DFT results

At the GGA-PBEsol level, Ca2TiO4 (space group #139) (remark: doubtful: two programs disagree under PBEsol) shows a volume per atom of 12 Å³ per atom.
According to MACE-MPA-0 (machine-learned potential), Ni7Ge2Si2 (space group P3m1) has an E_form of -0.3 eV per atom.
According to SevenNet-0+D3(BJ) (machine-learned potential), C4H10F4GeS2 (space group #14) has a minimum optical phonon frequency ω_min at the Γ point (imaginary modes negative) of 25.99 1/cm.
According to HSE06+BSE, SO2 (space group Aea2) (+1.6% uniaxial strain along [100]) has a binding energy of the lowest zero-momentum exciton of 4.144 eV, an optical gap (lowest bright exciton) of 3.659 eV and a strong-absorption onset (α = 10 μm⁻¹) of 3.622 eV.
According to WC, Sb (antimony) (space group #225) has a DOS near EF (about ±0.2 eV) of 0.717 states/eV per atom and a Fermi-surface average of vF of 13.50 10⁵ m/s.
At the RS-DDH level, NaAlAg2Cl6 (space group #146) (6 GPa) shows a calculated E_gap of 5.6 eV.
According to r²SCAN, CdHfSiO5 (space group #15) has a conduction-band effective mass of 0.43 m_0.
According to BEEF-vdW, Pd4CuIn (space group C2/m) has a DOS near EF (about ±0.2 eV) of 0.421 states/eV per atom.